First-principles data

ωB97M-V//r2SCAN+rVV10 gives the etch step (*O)Si(OH)3 + H2O(g) + H2O(g) → *OH + H2O(g) + Si(OH)4(g) (H2O breaking the last Si-O back bond, with a second H2O as the proton's relay; once the site has reacted with 1 H2O) on OH-terminated a-SiO2, 4.1 OH/nm² (initial d(Si–O) = 1.61, 1.62, 1.63, 1.64 Å at one Si site, 1.45 nm² supercell) (remark: r2SCAN+rVV10 missed its lab check on barriers; a higher saddle may lie on the way; one patch of a glass that a learned potential made; one site of one small amorphous model; the surface is metastable, as it has a lower form) an activation barrier (from the adsorbed state) of 1.82 eV, a transition-state energy (relative to the separated reactants) of 0.56 eV, a reverse barrier (from the adsorbed products) of 1.55 eV and an overall barrier (largest rise from any state to a later one, desorption included) of 2.03 eV.

RPBE//r2SCAN+rVV10 gives the reaction BH2* + H* → BH* + H2(g) (elimination from an adsorbed fragment; the group's H leaves with the other site's H) at two neighbouring atoms of a step's edge (Si-BH2 and Si-H) on Si(001)-(2×1) with SB steps lacking rebonded edge atoms and H passivation away from the reaction site (4.73 nm² surface cell) (remark: not checked against measurements; a spin crossing wasn't calculated) an activation barrier of 2.45 eV.

r2SCAN+rVV10 predicts that the reaction N-SiH2(SiH3)* + NH3 → N-SiH2(NH2)* + SiH4 (co-reactant's ligand exchange; following N-H* + Si3H8 → N-SiH2(SiH3)* + SiH4; the grafted Si is bonded to one NH of the surface) on (0001) surface of β-Si3N4 covered with NH2 (6.0 nm⁻²) and NH (6.0 nm⁻²) (1.50 nm² supercell) (remark: this method missed its lab check on barriers) has an activation barrier (from the adsorbed state) of 1.18 eV, a transition-state energy (relative to the separated reactants) of 0.82 eV, a reverse barrier (from the adsorbed products) of 1.60 eV and an overall barrier (largest rise from any state to a later one, desorption included) of 1.18 eV.

r2SCAN+rVV10 gives the etch step SF4(g) → F (on 1 Ge) + SF3 (on 1 Ge) (SF4 breaking its S-F bond) on bare Ge(111), with adatoms and rest atoms (2×2) (1.66 nm² surface cell) (remark: not checked against measurements) an activation barrier (from the adsorbed state) of 0.07 eV, a transition-state energy (relative to the separated reactants) of -0.40 eV, a reverse barrier of 1.87 eV and an overall barrier (largest rise from any state to a later one) of 0.07 eV.

HSE06-D3(BJ)//r2SCAN+rVV10 with a CCSD(T) cluster correction gives the etch step (*Ge)(*Si)Ge(OH)2 + H2O(g) → (*Ge)Ge(OH)3 + *SiH (H2O breaking the Ge-Si back bond; once the site has reacted with 1 H2O) on Si0.5Ge0.5(100)-(2×1), with one H on each dimer atom (at the Ge that starts bonded to O at 1.79, O at 1.80, Si at 2.40 and Ge at 2.44 Å, whose 2.40 Å bond breaks, 1.22 nm² cell) (remark: r2SCAN+rVV10 missed its lab check on barriers; one random arrangement of the alloy) an activation barrier (from the adsorbed state) of 1.92 eV, a transition-state energy (relative to the separated reactants) of 1.48 eV and a reverse barrier of 1.44 eV.